CaNa2O (P4/nmm, #129) | r²SCAN | crystal density 1.76 g/cm^3 | cohesive energy (E_coh) 3.30 eV/atom | DOS(EF) 0.225 per eV per atom
MgAl2S4 (P63mc) | r²SCAN+rVV10 | crystal density 2.39 g/cm^3 | energy relative to competing phases 37 meV atom⁻¹ | cohesive energy (E_coh) 4.46 eV/atom
Na4O3Sn (Cc, #9) | r²SCAN+rVV10 | crystal density 3.30 g/cm^3 | energy relative to competing phases -23 meV atom⁻¹ | cohesive energy (E_coh) 3.63 eV/atom
S4SiTl4 (Cc, #9) | r²SCAN+rVV10 | crystal density 6.67 g/cm^3 | energy relative to competing phases -26 meV atom⁻¹ | cohesive energy (E_coh) 3.57 eV/atom [measured: S4SiTl4 (monoclinic): density 6.59 g/cm³ (calculated from lattice parameters, X-ray)]